First-principles data

r2SCAN predicts that a regular Si-Si bond near the interface of SiO2 on Si0.75Ge0.25(001) strained to Si (1.6 Å into the Si0.75Ge0.25 from interface 1, at a site bonded to 1 O + 3 Si) (remark: one site in one model; one charge is only metastable; the same calculation in HSE06 missed its lab check) has a thermodynamic charge transition level ε(+2/+1) referenced to the Si₀.₇₅Ge₀.₂₅ valence band maximum of -0.55 eV, a thermodynamic charge transition level ε(+2/0) referenced to the Si₀.₇₅Ge₀.₂₅ valence band maximum of -0.93 eV and a thermodynamic charge transition level ε(+1/0) referenced to the Si₀.₇₅Ge₀.₂₅ valence band maximum of -1.32 eV.